Simulation summary

Crystal	Symmetry	Functional	Result
C2Mn4PSe	P-6m2, hexagonal	BEEF-vdW	formation energy per atom -0.11 eV/atom
Br3I	P-1, triclinic	DD-r2SCANH	calculated direct band gap 2.861 eV